CaPtGa6 (space group P4/mmm)
functional: PBEsol
crystal density: 7.282 g/cm^3
avg. NN distance rNN: 2.609 Å
cell length a: 4.263 Å
mean distance between the platinum site and the 8 closest atoms: 2.561 Å

orthorhombic Ga2S2BrI (space group Pmm2, No. 25)
functional: rVV10
lowest zone-center optical phonon frequency (negative if imaginary): -85.44 1/cm